DFT results

When the reaction Ga-O + NH3 → Ga-NH2 + H-O of one molecule with one Ga-O bond in non-crystalline InGaZnO4 (molecule placed beside a representative 1.84 Å Ga–O bond prior to reaction, attacked Ga with 4 O neighbours, leaving O with 2 Ga and 1 Zn at 111°, 113° to the bond) is calculated with r2SCAN+rVV10 (remark: a learned potential made the glass; other bonds change too), the Ga–O distance for the scissile bond (attacked to departing atom) is 1.87 Å, the d(Ga–N) between the attacked atom and the N from the molecule is 2.88 Å, the internuclear distance r from the transferred H to the N of the attacking molecule is 1.04 Å and the distance between the leaving-group oxygen and the transferring hydrogen is 2.62 Å.